amorphous InGaZnO4 of low density (4.75 g/cm³), H atom (of a hydroxyl; nearest O at 1.000 and 1.69 Å; its O has Ga at 1.93 Å (which has 4 O), In at 2.13 Å (5 O)) at interstitial H (charge -1; as a hydroxyl; nearest metals Ga at 2.4 Å, In at 2.5 Å, Zn at 2.7 Å, In at 2.9 Å and In at 3.0 Å) / r²SCAN (remark: such values missed their lab check, which had only other elements; a learned potential made the glass; metals trap two of the electrons, and in HSE06 such forms are almost never as stable as charge +1) / C_Q(²H): 0.195 MHz / asymmetry parameter η of the electric field gradient tensor: 0.05
gas-phase reaction HfCl3(dmp) → HfCl3 + dmp, dmp: 3-dimethylaminopropyl / ωB97M-V//PBE0-D3(BJ) (remark: not checked against measurements) / bond-breaking enthalpy at 298 K: 400.1 kJ/mol / Gibbs free energy change of the reaction at 298 K and 1 bar: 335 kJ/mol / Gibbs free energy change of the reaction at 500 K and 1 bar: 291 kJ/mol / Gibbs free energy change of the reaction at 700 K and 1 bar: 248 kJ/mol
reaction Mo((CH3)3CN)2Cl2* + Zn(C2H5)2* → Mo((CH3)3CN)2Cl* + Zn(C2H5)2Cl* on Mo(110) / r2SCAN+rVV10//rev-vdW-DF2 (remark: the same calculation in rev-vdW-DF2 missed its lab check; close to its periodic image, so may depend on the cell's size; the barrier may be far too high, as the path may not begin at the reactant's lowest pose; only an estimate, as no saddle converged; a reactant or product has no intact minimum) / activation barrier from reactants adsorbed at infinite separation: 1.07 eV
pristine W(110), (cyclopentadienyl)trimethoxohafnium adsorbed on a full inhibitor layer of acetic acid (bound by AcOH → C2H3O2* + ½ H2; 7.4 per nm²), A = 1.48 nm² per cell / optB88-vdW//r2SCAN+rVV10 (remark: not checked against measurements) / non-dissociative adsorption energy (negative if bound): -0.70 eV
aluminum-doped Si3Ge (P-4m2) containing 3.8×10²⁰ cm⁻³ of substitutional Al_Si (1.04% of that sublattice), ordered alloy, periodic array of neutral dopants, site beside 2 Si and 2 Ge, at the undoped r2SCAN lattice, site symmetry mm2, no spin-orbit coupling / LAK on r2SCAN geometries (remark: not checked against measurements; another form is close in energy, and other methods may prefer it) / doped-to-undoped band velocity ratio at the Fermi surface, corrected for supercell band folding: 0.96 / Bloch spectral weight of the unfolded band at the Fermi level EF: 88 % / fraction of the band's weight on aluminum at the Fermi surface: 2.7 % / band weight on replaced host atom (undoped, at FS): 0.7 %
a-Si3N4 with an areal density of 4.3 per nm² for NH2 and 4.3 per nm² for NH, reaction [CHO2]* + Mo(CO)6 → [CHO2]Mo(CO)5* + CO at a full inhibitor layer of HCOOH (bound by HCOOH + NH2* → CHO2* + NH3; 4.3 per nm²), in-plane cell area 1.16 nm², pressure of the gas 10 Pa / transition-state theory on rev-vdW-DF2//r2SCAN+rVV10 (remark: not checked against measurements; an unconfirmed saddle; its edge-sharing tetrahedra may be unusually reactive; one patch of a glass that a learned potential made; the separated products may be too high; the slab has a lower form; with estimated vibrations) / common logarithm of the net per-site reaction rate in s⁻¹ at 150 °C, competition from other reactions ignored: -11.1 / common logarithm of the net per-site reaction rate in s⁻¹ at 250 °C, competition from other reactions ignored: -8.9 / common logarithm of the net per-site reaction rate in s⁻¹ at 350 °C, competition from other reactions ignored: -7.4
an O vacancy near the interface of amorphous SiO2 on amorphous InGaZnO4 (model 2), 5.2 Å into the amorphous InGaZnO4 from interface 1, at a site bonded to 1 Ga + 1 In + 2 Zn / HSE06 (remark: one site in one model; the glass itself may hold the carrier; a nearby site is lower; a lower state of another sort isn't counted; not converged with the cell's size; a lower structure may be missing; this method missed its lab check) / ε(+2/0) − E_VBM, a-InGaZnO4: 2.57 eV / E_CBM(a-InGaZnO4) − ε(+2/0): 0.06 eV / ε(+2/0) − E_VBM, a-SiO2: 4.02 eV / E_CBM(a-SiO2) − ε(+2/0): 3.46 eV
free-standing brookite TiO2(100) slab with 10 cation layers, bare slab, Miller indices for a 9.2 × 5.4 × 5.1 Å cell / r2SCAN on r2SCAN+rVV10 geometries (remark: not checked against measurements) / surface energy (mean of both faces): 1.15 J m⁻² / absolute electrostatic potential energy difference between the vacuum regions on either side of the slab: 0.02 eV